| Crystal | Symmetry | Functional | Result |
|---|---|---|---|
| TaPd3Au4 | C2/m, #12 | DFT-r2SCAN | Fermi-level DOS including spin-orbit effects 0.47 per eV per atom |
| lanthanum oxyorthosilicate (La2SiO5) | P21/c, #14 | DFT-r2SCAN | electron density-of-states effective mass 1.8 m_0; effective density of states for electrons at room temperature 5.9e+19 cm⁻³; energy separation to the next conduction band 0.01 eV; mh 7.4 m_0; DOS effective mass m*_DOS (holes) 12 m_0; effective density of states in the valence band at room temperature 1.1e+21 cm⁻³ |